Computed values

Within DFT-PBEsol, the (100) facet of dirhodium phosphide [Fm-3m] is found to have a γ<sub>surf</sub> of 2.19 J/m².

The (111) facet of tetraboron carbide [Cm] was studied in DFT (r2SCAN) (remark: may be polar), where its γ<sub>surf</sub> equals 3.23 J/m².

The (11-22) surface of CrTa11N12 [P-62m] was studied in DFT (r2SCAN), where its γ<sub>surf</sub> equals 2.77 J/m².

The (114) surface of Mn4Ir3Al [I-4m2] was studied in DFT (r2SCAN), where its γ<sub>surf</sub> equals 1.90 J/m².

Within DFT (r2SCAN), the (100) facet of ferroelectric orthorhombic zirconium(IV) oxide (remark: perhaps lowered by a distortion) is found to have a γ<sub>surf</sub> of 1.45 J/m². As measured, ZrO2 (monoclinic, P21/c) has a mean surface energy of 2.9 J/m² (surface enthalpy, hydrated surface, averaged over facets, calorimetry on nanoparticles).

Within DFT (r2SCAN), the (130) facet of Mo<sub>4</sub>CP<sub>2</sub> [Pbam] is found to have a γ<sub>surf</sub> of 1.88 J/m².

Within DFT (r2SCAN), the (2-1-11) facet of Li<sub>6</sub>LaAs<sub>3</sub> (lithium lanthanum arsenide) [P31m] is found to have a γ<sub>surf</sub> of 0.54 J/m².

Within r2SCAN+rVV10, the (0001) surface of Tl2In2Se3 [P-62m] is found to have a γ<sub>surf</sub> of 0.32 J/m².

The (211) facet of Heusler ScPd<sub>2</sub>Pb was studied in DFT (r2SCAN), where its γ<sub>surf</sub> equals 1.20 J/m².

The (011) facet of MgAl<sub>2</sub>Se<sub>4</sub> (magnesium aluminum selenide) [Pnma] was studied in r2SCAN+rVV10, where its γ<sub>surf</sub> equals 0.65 J/m².

Within DFT (r2SCAN), the (010) facet of BaAg<sub>2</sub>Te<sub>2</sub>O<sub>8</sub> [C2] (remark: perhaps lowered by a distortion) is found to have a γ<sub>surf</sub> of 0.54 J/m².

The (110) surface of Ti8MnPd3In4 [P4/mmm] was studied in DFT (r2SCAN), where its γ<sub>surf</sub> equals 1.40 J/m².